{"compound": "PbCaZr2O6", "space_group": "P4/mmm", "method": "DFT (r2SCAN)", "crystal density [g cm⁻³]": 6.177, "mean distance to the closest neighbouring atom [angstrom]": 2.227, "lattice parameter along the a axis [angstrom]": 4.133, "c [angstrom]": 8.274, "average Pb-site bond length (12 nearest neighbors) [angstrom]": 2.965}